{"formula": "TiGa3", "sg": "I4/mmm, no. 139", "xc": "DFT-r2SCAN", "heat of formation [eV atom⁻¹]": -0.39}
{"formula": "Ho2AgBiO6", "sg": "R3, no. 146", "xc": "DFT-r2SCAN", "heat of formation [eV atom⁻¹]": -2.28}
{"formula": "Hg3Se2Cl2", "sg": "I213, no. 199", "xc": "r2SCAN+rVV10", "heat of formation [eV atom⁻¹]": -0.59}
{"formula": "Li3OsO4", "sg": "Cmmm", "xc": "DFT-r2SCAN", "heat of formation [eV atom⁻¹]": -1.74}
{"formula": "Ba4Sn3", "sg": "I-43d, no. 220", "xc": "r2SCAN+rVV10", "heat of formation [eV atom⁻¹]": -0.61}
{"formula": "ThPd5", "sg": "Cmmm", "xc": "DFT-r2SCAN", "heat of formation [eV atom⁻¹]": -0.70}
{"formula": "TiO(C4O4)", "sg": "P1, no. 1", "xc": "r2SCAN+rVV10", "heat of formation [eV atom⁻¹]": -1.30}
{"formula": "Hg(CN)2", "sg": "I-42d, no. 122", "observed": "formation enthalpy 62.5 kcal/mol (298 K)", "xc": "r2SCAN+rVV10", "heat of formation [eV atom⁻¹]": 0.57}
{"formula": "NaHg", "sg": "Pm-3m, no. 221", "observed": "NaHg (Cmcm): formation enthalpy -42.6 kJ/mol (298 K)", "xc": "DFT-r2SCAN", "heat of formation [eV atom⁻¹]": -0.25}
{"formula": "CsNaLi3Cl5", "sg": "Pm", "xc": "PBE0", "heat of formation [eV atom⁻¹]": -1.97}
{"formula": "Na2CdZnF6", "sg": "R3, no. 146", "xc": "DFT-r2SCAN", "heat of formation [eV atom⁻¹]": -2.71}
{"formula": "Pb2BiO2", "sg": "P21/c", "xc": "rev-vdW-DF2", "heat of formation [eV atom⁻¹]": -0.92}